Calculated properties

Q: What does r2SCAN+rVV10 give for RbPSe2S (#71) (at 300 K)?
A: The median group velocity of heat-carrying phonons along the direction of lowest thermal conductivity is 1.1 km s⁻¹ and the median relaxation time of heat-carrying phonons along the lowest-κ direction is 6.3 ps.

Task: estimate the r2SCAN+rVV10 and r2SCAN result for AgCd2InS4 (#8).
Answer: ν of the strongest IR band 221 cm-1, maximum IR mode intensity 398 km/mol, total intensity of the IR-active modes 2089 km/mol and highest polar longitudinal optical phonon frequency 343 cm-1